Calculated properties

| Compound | Case | Method | Remark | ΔE_rxn from the separated reactants to the separated products [eV] | E(adsorbed products) − E(separated reactants), before desorption [eV] | Desorption energy of the gaseous product [eV] |
|---|---|---|---|---|---|---|
| hydroxylated bixbyite In2O3(111) with 3.4×10¹⁴ cm⁻² bridging OH groups | reaction O-H* + In(NMe2)3 → O-In(NMe2)2* + HNMe2 (first ligand exchange), surface supercell of 1.78 nm² | rev-vdW-DF2//r2SCAN+rVV10 | not checked against measurements; the path is probably at a poor site | -1.76 | -2.54 | 0.77 |